Simulation summary

We ran r²SCAN on cubic TiTcPdAl (F-43m, No. 216) and found that its density of states within about 0.2 eV of the Fermi level is 0.104 states/eV per atom, its shear modulus (Hill average) is 107.7 GPa, its Young's modulus (Hill average) is 273.8 GPa, its elastic constant C11 is 351.9 GPa, its elastic constant C12 is 123.6 GPa and its elastic constant C44 is 103.5 GPa.

We ran HSE on trigonal Au7Zn2 (P-31m, No. 162) (constrained to the Au7Ni2 lattice) and found that its density of states within about 0.2 eV of the Fermi level is 0.252 states/eV per atom.

We ran HSE on CaAl2Te4 (I422) (+1% biaxial strain in the (110) plane) and found that its lattice constant a is 8.164 Å, its lattice constant c is 6.744 Å, its density is 4.467 g/cm³, its mean distance to the nearest neighbour is 2.746 Å, its shortest distance from Te to its first shell of neighbours is 2.629 Å and its longest distance from Te to its first shell of neighbours is 2.634 Å.

When rhombohedral CsMnF6 (R-3m, No. 166) is calculated with AM05+SOC, the magnetic moment is 0.25 μB per atom.

When rhombohedral LiFeO3 (R-3, No. 148) is calculated with SOGGA, the electron effective mass is 2.74 electron masses.

We ran r²SCAN on ZrTe (F-43m) and found that its density is 5.313 g/cm³, its mean distance to the nearest neighbour is 2.811 Å, its lattice constant a is 6.492 Å and its shortest distance from Zr to another atom is 2.811 Å.

We ran PBE0@PBE on monoclinic ordered Mg0.125Hg0.875O (Cm, No. 8) and found that its theoretical smallest direct gap is 1.611 eV.

When hexagonal BaMoSe3 (P6_3/mmc, No. 194) is calculated with optPBE-vdW, the spin polarisation near the Fermi level is 63.64 % and the largest spin moment on one atom is 1.200 μB.

When FeCoCd (P3m1) is calculated with SOGGA11 (remark: doubtful: it includes the strain energy of another functional's geometry), the formation energy is 0.39 eV per atom.

When rhombohedral PbTiH4 (R-3m, No. 166) is calculated with MACE-MPA-0 (machine-learned potential), the volume is 11.2 Å³ per atom.

We ran r²SCAN on NiGa2P3 (Cm) and found that its reflectance at 589 nm is 49.41 %, its refractive index at 589 nm is 1.378, its extinction coefficient at 589 nm is 2.289, its refractive index at 193 nm is 1.686 and its extinction coefficient at 193 nm is 2.406.

When NaGaCr2O8 (C2/m) is calculated with HSE, the theoretical band gap is 3.67 eV.

We ran GGA-PBEsol on triclinic In2Ga2B4AsP7 (P1, No. 1) (P1 chemical order, 32% hetero-pairs) and found that its volume is 16.7 Å³ per atom.

When monoclinic RbLiCuAs (P2_1/m, No. 11) (biaxially strained by +1% in the (001) plane) is calculated with evGW0@PBEsol, the theoretical band gap is 1.00 eV.

We ran r²SCAN on Zr4C2AsSe (P-6m2) (on the lattice of Ti4C2AsSe) and found that its mean distance to the nearest neighbour is 2.299 Å and its mean distance from the Zr site to its 3 nearest neighbours is 2.210 Å.

When triclinic Sb2SnTeSe4 (P1, No. 1) is calculated with GGA-PBEsol, the theoretical smallest direct gap is 1.038 eV.